Computed values

r²SCAN gives orthorhombic Ca₂ScSe₃ (space group Fddd, #70) a N_3d(E_F) of Ca in states/(eV·Ca atom) of 0.29, a N_3d(E_F) of Sc in states/(eV·Sc atom) of 1.72 and a N_4p(E_F) of Se in states/(eV·Se atom) of 0.049.
r²SCAN predicts that bismuth iridate pyrochlore has a N_6s(E_F) of Bi in states/(eV·Bi atom) of 0.11, a N_6p(E_F) of Bi in states/(eV·Bi atom) of 0.049, a N_5d(E_F) of Ir in states/(eV·Ir atom) of 1.01 and a N_2p(E_F) of O in states/(eV·O atom) of 0.23.
r²SCAN gives orthorhombic PrNiGe (space group Pnma, #62) a N_5d(E_F) of Pr in states/(eV·Pr atom) of 0.74, a N_3d(E_F) of Ni in states/(eV·Ni atom) of 1.03, a N_4s(E_F) of Ge in states/(eV·Ge atom) of 0.028 and a N_4p(E_F) of Ge in states/(eV·Ge atom) of 0.74.
r²SCAN gives monoclinic Na₂Cu₂S₃ (space group C2/m, #12) a N_3d(E_F) of Cu in states/(eV·Cu atom) of 0.81 and a N_3p(E_F) of S in states/(eV·S atom) of 0.77.